First-principles data

Crystal, System, Theory, Ru-Ru bond length (min) [Å], Maximum bond distance r_max(Ru–Ru) [Å], Substrate–adsorbate bond distance d(Ru–O) [Å]
Ru(0001) with a quarter monolayer of atomic oxygen adsorbed at hcp hollows in a (2×2) arrangement, "surface Ru atom (bonded to 9 Ru, and to O of the adsorbate; 1.2 Å below the adsorbate-free surface's top heavy atom) beside intact adsorbed EtCOOH, θ = 0.99 nm⁻²", r²SCAN+rVV10, 2.57, 2.72, 2.12